compound & symmetry & method & result \\
\hline
NiPd5As4 (nickel palladium arsenide) & C2/m & r2SCAN meta-GGA & states at the Fermi level per eV per atom of its element (Ni 3d) 0.31; states at the Fermi level per eV per atom of its element (Pd 4d) 0.28; states at the Fermi level per eV per atom of its element (As 4s) 0.063; states at the Fermi level per eV per atom of its element (As 4p) 0.37 \\
Y8CoGa3 & P63mc & r2SCAN meta-GGA & states at the Fermi level per eV per atom of its element (Y 4d) 0.062; states at the Fermi level per eV per atom of its element (Co 3d) 0.040; states at the Fermi level per eV per atom of its element (Ga 4s) 0.002; states at the Fermi level per eV per atom of its element (Ga 4p) 0.026 \\